{"formula": "gas-phase reaction of tetracarbonyl(cyclopentadienyl)tantalum with HBr to form TaBr(CO)4 and cyclopentadiene", "xc": "ωB97X-D3(BJ)", "activation entropy at 298 K and 1 bar relative to the separated reactants on the singlet surface [J/(mol K)]": -153.5, "zero-point vibrational energy contribution to the enthalpy of activation from separated reactants along the singlet path [kJ/mol]": 3.7}
{"formula": "gas-phase insertion MoCp2Cl2 + SiF2 → Mo(SiClF2)Cp2Cl", "xc": "ωB97X-D3(BJ)", "remark": "spin-contaminated", "activation entropy at 298 K and 1 bar relative to the separated reactants on the singlet surface [J/(mol K)]": -188.6, "zero-point vibrational energy contribution to the enthalpy of activation from separated reactants along the singlet path [kJ/mol]": 1.8}